Computed values

* tetragonal Sn2Si3Ge5 in No. 119: DFT-PBEsol unit-cell edge length a 4.070 Å, unit cell dimension c 28.85 Å, D_calc 4.758 g/cm³, mean nearest-neighbour distance 2.462 Å, min. Si–1NN distance 2.427 Å, distance from silicon to the furthest atom in its first coordination sphere 2.438 Å